formula; symmetry; functional; result; measured
TlBiTe2; R-3m; r2SCAN meta-GGA; "density 7.78 g/cm³; energy above competing phases -40 meV/atom; cohesive energy 2.58 eV/atom"; density = 8.06 g/cm³ (rhombohedral, experimental density)
CoPdZn₂; Fm3̄m; r2SCAN meta-GGA; "density 9.30 g/cm³; energy above competing phases 89 meV/atom; cohesive energy 3.19 eV/atom; states at Fermi level 0.31 per eV per atom"; -
AlCo₃Ru₄; Im3̄m; r2SCAN meta-GGA; "density 9.72 g/cm³; energy above competing phases 171 meV/atom; cohesive energy 5.38 eV/atom; states at Fermi level 0.97 per eV per atom"; -
Sn2NbSiS6; P1; r2SCAN+rVV10; "density 3.88 g/cm³; energy above competing phases 64 meV/atom; cohesive energy 4.45 eV/atom; states at Fermi level 0.25 per eV per atom"; -